DFT results

With r2SCAN meta-GGA, we obtain for WMo<sub>2</sub>Mn (space group F-43m, #216) a lowest optical phonon at the zone centre (negative if imaginary) of 129.3 cm⁻¹.

With r2SCAN meta-GGA, we obtain for PoO<sub>2</sub> (space group Fm-3m, #225) (+3% biaxial strain in the (001) plane, other dimensions held) a lowest optical phonon at the zone centre (negative if imaginary) of -111.7 cm⁻¹.

Calculations on CdSc2ZrO (space group P4/mmm) with HISS yield a lowest optical phonon at the zone centre (negative if imaginary) of 136.3 cm⁻¹.

Calculations on CdPt2Si2 (space group C2/m) with r2SCAN meta-GGA yield a lowest optical phonon at the zone centre (negative if imaginary) of 60.25 cm⁻¹.

With DFT (PBEsol), we obtain for Ag<sub>2</sub>GeSiS<sub>4</sub> (space group Fmm2, #42) a lowest optical phonon at the zone centre (negative if imaginary) of 36.84 cm⁻¹.

With MACE-MPA-0 (machine-learned potential), we obtain for Z-phase TaCrN (space group P4/nmm) (-0.75% biaxial strain in the (001) plane) a lowest optical phonon at the zone centre (negative if imaginary) of 78.24 cm⁻¹.

With PET-OMat-S (machine-learned potential), we obtain for Ba<sub>3</sub>In<sub>2</sub>As<sub>3</sub>P (space group C2, #5) (at 1 GPa) a lowest optical phonon at the zone centre (negative if imaginary) of 39.92 cm⁻¹.

Calculations on Sc<sub>3</sub>RuAg<sub>2</sub> (space group P4/mmm, #123) with PET-OMat-S (machine-learned potential) yield a lowest optical phonon at the zone centre (negative if imaginary) of 73.58 cm⁻¹.

Calculations on AlB2-type NbB2 (space group P6/mmm) (-0.8% biaxial strain in the (10-10) plane) with HSE06 hybrid DFT yield a lowest optical phonon at the zone centre (negative if imaginary) of 430.2 cm⁻¹.

Calculations on NaLiAg<sub>2</sub>HfS<sub>4</sub> (space group P-42m, #111) (+2% biaxial strain in the (001) plane, other dimensions held) with r2SCAN meta-GGA yield a lowest optical phonon at the zone centre (negative if imaginary) of 39.50 cm⁻¹, a mean electronic relative permittivity of 3.986, a long-wavelength refractive index (mean over directions) of 1.996 and a birefringence (extraordinary less ordinary index) of -0.182.

Calculations on Ba2LaRuO6 (space group P-1) with HSE06 hybrid DFT (remark: not the ground state) yield a lowest optical phonon at the zone centre (negative if imaginary) of 43.32 cm⁻¹.

Calculations on wurtzite InP (space group P6<sub>3</sub>mc, #186) (-2.4% uniaxial strain along [11-20], other dimensions held) with DFT (PBEsol) yield a lowest optical phonon at the zone centre (negative if imaginary) of 47.52 cm⁻¹.